First-principles data

Within RPBE//rev-vdW-DF2, Ni(CH2CHCH2) adsorbate on NiAl(100), Al-terminated (remark: the same calculation in rev-vdW-DF2 missed its lab check) is found to have a formation energy (against Ni(s), CH4(g) and H2(g)) of 2.04 eV. Within RPBE//rev-vdW-DF2, SiHI2 at Si-terminated MoSi2(112) (tetragonal polymorph) precovered by 1.8 C6H6 per nm² (surface cell area 1.65 nm²) (remark: the same calculation in rev-vdW-DF2 missed its lab check on clean surfaces) is found to have a formation energy (against HI(g), SiH4(g) and H2(g)) of -1.29 eV.